{"formula": "In2GaYN4", "sg": "Pm", "xc": "DFT-PBEsol", "calculated minimum vertical band gap [eV]": 0.762}
{"formula": "SnO2", "sg": "#154", "case": "external pressure of 4 GPa", "xc": "DFT-PBE", "calculated minimum vertical band gap [eV]": 1.507, "experimental value": "SnO2 (P42/mnm): band gap 3.6 eV (n-type)"}